DFT results

LiSr₂AuO₄ (P4/mmm) by DFT (PBEsol) → lowest optical phonon at the zone centre (negative if imaginary) 100.5 cm⁻¹, mean electronic relative permittivity 4.426, mean lattice thermal conductivity at 300 K 5.327 W/(m K), lattice thermal conductivity across the c axis at 300 K 5.218 W/(m K), lattice thermal conductivity along the c axis at 300 K 5.546 W/(m K), mean lattice thermal conductivity at 300 K with a single isotope of each element 5.368 W/(m K)
Mg2Zn2S3Se (P3m1) by DFT (r2SCAN) → lowest optical phonon at the zone centre (negative if imaginary) 45.39 cm⁻¹, mean lattice thermal conductivity at 300 K 12.99 W/(m K), lattice thermal conductivity across the c axis at 300 K 14.74 W/(m K), lattice thermal conductivity along the c axis at 300 K 9.478 W/(m K), mean lattice thermal conductivity at 300 K with a single isotope of each element 13.62 W/(m K)
Y4S3O4 (Amm2) by DFT (r2SCAN) → lowest optical phonon at the zone centre (negative if imaginary) 91.48 cm⁻¹, mean electronic relative permittivity 5.503, long-wavelength refractive index (mean over directions) 2.346
BaAu₂TiTe₄ (I222) by hybrid DFT (HSE06) → lowest optical phonon at the zone centre (negative if imaginary) 13.34 cm⁻¹
FeTaF₆ (Fm3̄m) by DFT (PBEsol) → lowest optical phonon at the zone centre (negative if imaginary) 39.48 cm⁻¹
RbKNaAs (F4̄3m) by MACE-MPA-0 (machine-learned potential) → lowest optical phonon at the zone centre (negative if imaginary) 71.36 cm⁻¹
Ge₃Si₆C (Cm), uniaxial strain ε = +1.5% along [001] by DFT (r2SCAN) → lowest optical phonon at the zone centre (negative if imaginary) 104.8 cm⁻¹
K₂Ca₂SbBi (P4mm) by hybrid DFT (HSE06) → lowest optical phonon at the zone centre (negative if imaginary) 49.04 cm⁻¹
PdNiSi₂ (Pmm2) by PET-OMat-S (machine-learned potential) → lowest optical phonon at the zone centre (negative if imaginary) 142.8 cm⁻¹
MgAg₂GeSe₄ (I4̄2m) by MACE-MPA-0 (machine-learned potential) → lowest optical phonon at the zone centre (negative if imaginary) 37.25 cm⁻¹
MgPbSn₂Te₄ (P2/m) by DFT (r2SCAN) → lowest optical phonon at the zone centre (negative if imaginary) 14.21 cm⁻¹
ordered NaBeAs₀.₂₅P₀.₇₅ (Imm2) by DFT (PBEsol) → lowest optical phonon at the zone centre (negative if imaginary) 88.52 cm⁻¹